Computed values

## RbMg₄BiSb₂ (#123)
r²SCAN+rVV10 results
5s-projected electron count per Sb site in the occupied bands: 1.8
Sb 5s-band center vs. VBM (occupied states): -8.58 eV
5p-projected electron count per Sb site in the occupied bands: 4.7
Sb 5p-band center vs. VBM (occupied states): -1.50 eV

## RhIr₂Si₂ (#164)
r2SCAN meta-GGA results
4d-projected electron count per Rh site in the occupied bands: 8.4
Rh 4d-band center vs. EF (occupied states): -3.25 eV
5d-projected electron count per Ir site in the occupied bands: 8.1
Ir 5d-band center vs. EF (occupied states): -3.62 eV
3p-projected electron count per Si site in the occupied bands: 2.7
Si 3p-band center vs. EF (occupied states): -5.30 eV

## Pd2AuZn3 (P4/mmm)
r2SCAN meta-GGA results
4d-projected electron count per Pd site in the occupied bands: 9.6
Pd 4d-band center vs. EF (occupied states): -3.37 eV
5d-projected electron count per Au site in the occupied bands: 9.8
Au 5d-band center vs. EF (occupied states): -5.15 eV
3d-projected electron count per Zn site in the occupied bands: 10
Zn 3d-band center vs. EF (occupied states): -7.64 eV

## Ba₃SnSb₂O₉ (#164)
r2SCAN meta-GGA results
5p-projected electron count per Ba site in the occupied bands: 5.9
Ba 5p-band center vs. EF (occupied states): -13.67 eV
5s-projected electron count per Sn site in the occupied bands: 0.7
Sn 5s-band center vs. EF (occupied states): -8.42 eV
5p-projected electron count per Sn site in the occupied bands: 0.9
Sn 5p-band center vs. EF (occupied states): -6.71 eV

## Pb₂Ge(SeO₃)₄ (#14)
r2SCAN meta-GGA results
4p-projected electron count per Ge site in the occupied bands: 1.0
Ge 4p-band center vs. VBM (occupied states): -5.85 eV
4p-projected electron count per Se site in the occupied bands: 2.1
Se 4p-band center vs. VBM (occupied states): -4.95 eV
2p-projected electron count per O site in the occupied bands: 4.9
O 2p-band center vs. VBM (occupied states): -2.92 eV

## La2YGaO (P4/mmm)
r2SCAN meta-GGA results
4s-projected electron count per Ga site in the occupied bands: 1.2
Ga 4s-band center vs. EF (occupied states): -5.94 eV
4p-projected electron count per Ga site in the occupied bands: 2.2
Ga 4p-band center vs. EF (occupied states): -1.56 eV
2p-projected electron count per O site in the occupied bands: 4.7
O 2p-band center vs. EF (occupied states): -5.91 eV

## Ba2PdPtAu6 (C2/m)
r2SCAN meta-GGA results
5p-projected electron count per Ba site in the occupied bands: 6.0
Ba 5p-band center vs. EF (occupied states): -13.82 eV
4d-projected electron count per Pd site in the occupied bands: 9.5
Pd 4d-band center vs. EF (occupied states): -2.35 eV
5d-projected electron count per Pt site in the occupied bands: 9.3
Pt 5d-band center vs. EF (occupied states): -2.58 eV

## Ca₂InBi₄ (#139)
r²SCAN+rVV10 results
5s-projected electron count per In site in the occupied bands: 1.6
In 5s-band center vs. EF (occupied states): -4.69 eV
5p-projected electron count per In site in the occupied bands: 1.9
6s-projected electron count per Bi site in the occupied bands: 1.9
Bi 6s-band center vs. EF (occupied states): -10.82 eV
6p-projected electron count per Bi site in the occupied bands: 3.6

## Li₂Mn₃GaO₈ (#12)
r²SCAN+U results
2p-projected electron count per O site in the occupied bands: 5.0
O 2p-band center vs. VBM (occupied states): -4.03 eV

## Sr₂Ir₃CuAs₄ (#115)
r2SCAN meta-GGA results
4p-projected electron count per As site in the occupied bands: 3.8
As 4p-band center vs. EF (occupied states): -4.26 eV

## Cu₂Au₄GaSb (#166)
r2SCAN meta-GGA results
3d-projected electron count per Cu site in the occupied bands: 9.8
Cu 3d-band center vs. EF (occupied states): -2.64 eV
5d-projected electron count per Au site in the occupied bands: 9.7
Au 5d-band center vs. EF (occupied states): -5.09 eV
4s-projected electron count per Ga site in the occupied bands: 1.4
Ga 4s-band center vs. EF (occupied states): -7.12 eV

## Ba₂MgPd₃Sb₄ (#115)
r²SCAN+rVV10 results
5p-projected electron count per Sb site in the occupied bands: 4.0
Sb 5p-band center vs. EF (occupied states): -2.89 eV

## Rb₂BaO₂ (#14)
r²SCAN+rVV10 results
4p-projected electron count per Rb site in the occupied bands: 6.0
Rb 4p-band center vs. VBM (occupied states): -10.93 eV
5p-projected electron count per Ba site in the occupied bands: 5.9
Ba 5p-band center vs. VBM (occupied states): -11.09 eV
2p-projected electron count per O site in the occupied bands: 5.4
O 2p-band center vs. VBM (occupied states): -0.79 eV

## WCrB2 (I-4m2)
r2SCAN meta-GGA results
5d-projected electron count per W site in the occupied bands: 4.9
W 5d-band center vs. EF (occupied states): -4.31 eV
3d-projected electron count per Cr site in the occupied bands: 5.1
Cr 3d-band center vs. EF (occupied states): -2.69 eV
2p-projected electron count per B site in the occupied bands: 2.5
B 2p-band center vs. EF (occupied states): -5.58 eV

## NiAuGa (#63)
r2SCAN meta-GGA results
3d-projected electron count per Ni site in the occupied bands: 8.9
Ni 3d-band center vs. EF (occupied states): -1.94 eV
5d-projected electron count per Au site in the occupied bands: 9.7
Au 5d-band center vs. EF (occupied states): -4.54 eV
4s-projected electron count per Ga site in the occupied bands: 1.2
Ga 4s-band center vs. EF (occupied states): -7.33 eV

## NaCePuCl₆ (#102)
r²SCAN+U results
5d-projected electron count per Ce site in the occupied bands: 1.1
Ce 5d-band center vs. VBM (occupied states): -5.96 eV
4f-projected electron count per Ce site in the occupied bands: 1.3
Ce 4f-band center vs. VBM (occupied states): -1.54 eV
6d-projected electron count per Pu site in the occupied bands: 1.0
Pu 6d-band center vs. VBM (occupied states): -5.87 eV

## PbZr₃O₇ (#11)
r2SCAN meta-GGA results
2p-projected electron count per O site in the occupied bands: 4.9
O 2p-band center vs. VBM (occupied states): -2.59 eV

## Y₄Rh₃Bi₈ (#115)
r²SCAN+rVV10 results
6p-projected electron count per Bi site in the occupied bands: 3.3
Bi 6p-band center vs. EF (occupied states): -2.94 eV

## YNi₅Sb₃ (#63)
r2SCAN meta-GGA results
4d-projected electron count per Y site in the occupied bands: 2.3
Y 4d-band center vs. EF (occupied states): -2.94 eV
3d-projected electron count per Ni site in the occupied bands: 9.0
Ni 3d-band center vs. EF (occupied states): -1.92 eV
5s-projected electron count per Sb site in the occupied bands: 1.6
Sb 5s-band center vs. EF (occupied states): -10.45 eV

## Zr₄CoBi (#11)
r2SCAN meta-GGA results
4d-projected electron count per Zr site in the occupied bands: 3.1
Zr 4d-band center vs. EF (occupied states): -1.82 eV
3d-projected electron count per Co site in the occupied bands: 7.8
Co 3d-band center vs. EF (occupied states): -2.35 eV
6s-projected electron count per Bi site in the occupied bands: 1.6
Bi 6s-band center vs. EF (occupied states): -11.63 eV

## Ba₆SnTe₃I₂ (#12)
r²SCAN+rVV10 results
5s-projected electron count per Te site in the occupied bands: 1.9
Te 5s-band center vs. VBM (occupied states): -10.92 eV
5p-projected electron count per Te site in the occupied bands: 5.4
Te 5p-band center vs. VBM (occupied states): -2.62 eV
5p-projected electron count per I site in the occupied bands: 5.7
I 5p-band center vs. VBM (occupied states): -4.62 eV

## Pd₃Zn₂Al (#65)
r2SCAN meta-GGA results
4d-projected electron count per Pd site in the occupied bands: 9.5
Pd 4d-band center vs. EF (occupied states): -3.63 eV
3d-projected electron count per Zn site in the occupied bands: 10
Zn 3d-band center vs. EF (occupied states): -7.60 eV
3p-projected electron count per Al site in the occupied bands: 2.4
Al 3p-band center vs. EF (occupied states): -4.10 eV

## Th₇Rh₃ (#186)
r2SCAN meta-GGA results
6d-projected electron count per Th site in the occupied bands: 2.8
Th 6d-band center vs. EF (occupied states): -1.88 eV
5f-projected electron count per Th site in the occupied bands: 0.5
Th 5f-band center vs. EF (occupied states): -1.56 eV
4d-projected electron count per Rh site in the occupied bands: 8.2
Rh 4d-band center vs. EF (occupied states): -3.14 eV

## HfPd9Zn2 (P4/mmm)
r2SCAN meta-GGA results
5d-projected electron count per Hf site in the occupied bands: 2.7
Hf 5d-band center vs. EF (occupied states): -3.11 eV
4d-projected electron count per Pd site in the occupied bands: 9.4
Pd 4d-band center vs. EF (occupied states): -2.70 eV
3d-projected electron count per Zn site in the occupied bands: 10
Zn 3d-band center vs. EF (occupied states): -6.86 eV

## SrRh₃Si₇ (#167)
r2SCAN meta-GGA results
4d-projected electron count per Rh site in the occupied bands: 8.4
Rh 4d-band center vs. EF (occupied states): -3.33 eV
3p-projected electron count per Si site in the occupied bands: 2.7
Si 3p-band center vs. EF (occupied states): -4.14 eV

## Fr2KCuF6 (Fm-3m)
r2SCAN meta-GGA results
3p-projected electron count per K site in the occupied bands: 6.0
K 3p-band center vs. VBM (occupied states): -10.30 eV
3d-projected electron count per Cu site in the occupied bands: 8.7
Cu 3d-band center vs. VBM (occupied states): -2.92 eV
2p-projected electron count per F site in the occupied bands: 5.7
F 2p-band center vs. VBM (occupied states): -1.44 eV

## Ti2Nb4C3Sb3 (C2/c)
r2SCAN meta-GGA results
5s-projected electron count per Sb site in the occupied bands: 1.6
Sb 5s-band center vs. EF (occupied states): -10.16 eV
5p-projected electron count per Sb site in the occupied bands: 3.5
Sb 5p-band center vs. EF (occupied states): -3.79 eV

## BaPbSn (#156)
r2SCAN meta-GGA results
5s-projected electron count per Sn site in the occupied bands: 1.6
Sn 5s-band center vs. VBM (occupied states): -7.20 eV
5p-projected electron count per Sn site in the occupied bands: 3.1
Sn 5p-band center vs. VBM (occupied states): -2.20 eV

## RbLaI₄ (#15)
r²SCAN+rVV10 results
4p-projected electron count per Rb site in the occupied bands: 6.0
Rb 4p-band center vs. VBM (occupied states): -9.79 eV
5d-projected electron count per La site in the occupied bands: 1.7
4f-projected electron count per La site in the occupied bands: 0.2
La 4f-band center vs. VBM (occupied states): -0.70 eV
5p-projected electron count per I site in the occupied bands: 5.4

## ordered CeW₀.₅Mo₀.₅N₃ (#14)
r2SCAN meta-GGA results
4d-projected electron count per Mo site in the occupied bands: 3.8
Mo 4d-band center vs. EF (occupied states): -4.64 eV
2p-projected electron count per N site in the occupied bands: 3.9
N 2p-band center vs. EF (occupied states): -3.95 eV

## GaSiAsSe (P3m1)
r²SCAN+rVV10 results
4p-projected electron count per As site in the occupied bands: 3.5
As 4p-band center vs. VBM (occupied states): -3.43 eV
4p-projected electron count per Se site in the occupied bands: 4.4
Se 4p-band center vs. VBM (occupied states): -3.78 eV

## Hf₂RhGe₂ (#12)
r2SCAN meta-GGA results
5d-projected electron count per Hf site in the occupied bands: 3.1
Hf 5d-band center vs. EF (occupied states): -2.57 eV
4d-projected electron count per Rh site in the occupied bands: 8.4
Rh 4d-band center vs. EF (occupied states): -3.20 eV
4s-projected electron count per Ge site in the occupied bands: 1.3
Ge 4s-band center vs. EF (occupied states): -9.75 eV